r2SCAN meta-GGA predicts that Pt2Cr (I4/mmm, no. 139) has a largest atomic moment of 2.82 μB, a magnetisation of 0.00 T, a size of the spin polarisation at Fermi level of 0.00 % and a lead of parallel spins over the best other order of -382 meV per magnetic atom.

r2SCAN meta-GGA gives Ba4RbO4 (I4/m, no. 87) (remark: the magnetic order is undecided) a largest atomic moment of 0.05 μB, a magnetisation of 0.05 T and a size of the spin polarisation at Fermi level of 36 %.

r2SCAN meta-GGA gives Ir2BaO6 (P63/mcm, no. 193) a largest atomic moment of 0.40 μB, a magnetisation of 0.00 T and a lead of parallel spins over the best other order of -12 meV per magnetic atom.

r2SCAN meta-GGA gives ZrSc3N (P63/mmc, no. 194) a largest atomic moment of 0.31 μB, a magnetisation of 0.00 T, a size of the spin polarisation at Fermi level of 0.00 % and a lead of parallel spins over the best other order of -7 meV per magnetic atom.

r²SCAN+U predicts that AuGe7V16O48 (P1, no. 1) (remark: the magnetic order is undecided) has a largest atomic moment of 0.81 μB, a magnetisation of 0.02 T and a lead of parallel spins over the best other order of -1 meV per magnetic atom.

r2SCAN meta-GGA predicts that Ti2V10W3Ag5 (P4/mmm) (remark: the magnetic order is undecided) has a largest atomic moment of 0.64 μB, a magnetisation of 0.00 T, a size of the spin polarisation at Fermi level of 0.00 % and a lead of parallel spins over the best other order of -1.4 meV per magnetic atom.

r²SCAN+U gives CrNi16Si7O32 (P-43m, no. 215) (remark: the magnetic order is undecided) a largest atomic moment of 1.70 μB, a magnetisation of 0.31 T and a lead of parallel spins over the best other order of -15 meV per magnetic atom.

r2SCAN meta-GGA predicts that Mn4CoCSb4 (I4/m) has a largest atomic moment of 3.19 μB, a magnetisation of 0.89 T, a size of the spin polarisation at Fermi level of 13 % and a lead of parallel spins over the best other order of 15 meV per magnetic atom.